Computed values

gold tin antimonide Au<sub>2</sub>SnSb [R3m, no. 160], (11-20) face, 4.1 Å thick layer; GGA-PBEsol; surface energy σ 0.6 J m-2
iron cobalt nickel sulfide FeCoNi<sub>4</sub>S<sub>8</sub> [I-4m2, no. 119], neutral vacant S site (Va<sub>S</sub>) (next to 1 Co and 3 Ni), 28-site supercell, all Δμ = 0 relative to the elemental phases; r2SCAN+rVV10; formation energy 2.7 eV
PbCd3SSe3 [Pmm2]; HSE; formation energy per atom -0.6 eV/atom
vanadium tungsten boride V<sub>2</sub>WB<sub>6</sub> [P6/mmm, no. 191], neutral vacant vanadium site (Va<sub>V</sub>), supercell size: 27 atoms; GGA-PBEsol; density of states within about 0.4 eV of the Fermi energy 0.354 states/eV per atom
MgMnHfSe4 [Imma], In substituting for Mn, 1 in 4; B3PW91 (remark: doubtful: the moment doesn't fit the electron count, so bands are partly filled on this k-mesh); calculated largest spacing between adjacent energy levels near the Fermi level 0.882 eV; calculated highest occupied to lowest unoccupied eigenvalue gap 0.000 eV; M<sub>tot</sub> per cell 5 μ_B; maximum local spin moment 4.463 μ_B
Mo<sub>2</sub>V<sub>2</sub>Si<sub>7</sub>Ge [Cm, no. 8]; GGA-PBEsol; density of states within about 0.4 eV of the Fermi energy 0.322 states/eV per atom; Hill-averaged shear modulus G<sub>H</sub> 155.3 GPa; isotropic Young's modulus in the Voigt–Reuss–Hill (VRH) scheme 369.0 GPa; highest zone-center phonon frequency of the computed cell 417.6 1/cm; E<sub>mix</sub> (ref. VMoGe<sub>4</sub> and VMoSi<sub>4</sub>, both Cmme) 8.215 meV atom⁻¹; ν (Hill average) 0.188
intermetallic Mg<sub>4</sub>Pt<sub>2</sub>PdAg [R-3m, no. 166], neutral vacant Pd site (Va<sub>Pd</sub>), 32-site supercell, all Δμ = 0 relative to the elemental phases; HSE (remark: doubtful: it includes the strain energy of another functional's geometry); formation energy 1.5 eV
orthorhombic ScSnGe₂ [Cmcm]; r²SCAN; density of states within about 0.4 eV of the Fermi energy 0.467 states/eV per atom
Sr4Ta3NbO14 [Amm2]; GGA-PBEsol; formation energy per atom -3.1 eV/atom
Sr5Bi3O [Fmmm], neutral Sr-on-Bi antisite (site 1 of 3), 36-atom cell, from the pure elements; r²SCAN; formation energy 3.9 eV
intermetallic VZn<sub>2</sub>CdGa<sub>3</sub> [C2/m, no. 12]; r²SCAN; volume 17 Å3/atom
SnZn<sub>3</sub>RhLa<sub>3</sub>Ge [P-6, no. 174]; PET-MAD-S 1.6 (machine-learned potential); bulk modulus 57 GPa
niobium telluride Nb<sub>5</sub>Te<sub>4</sub> [I4/m, no. 87], substitutional Sn impurity at the Nb site (Sn<sub>Nb</sub>) (12-fold site), substituted fraction x = 1/15; GGA-PBEsol; density of states within about 0.4 eV of the Fermi energy 0.648 states/eV per atom
ZrNbAlC [P-3m1]; GGA-PBEsol; volume 16 Å3/atom
SiGe [P4122], (001) surface, 4.2 Å film, hydrogen-capped; HISS; valence band maximum below the vacuum level 6.3 eV
pyrite-type lead(IV) oxide [Pa-3, no. 205]; r²SCAN; a 5.367 Å; D<sub>calc</sub> 10.28 g cm⁻³; mean NN distance 2.191 Å; closest atom–atom distance 2.191 Å; vs experiment: PbO2 (plattnerite (tetragonal), P42/mnm): density 9.4 g/cm³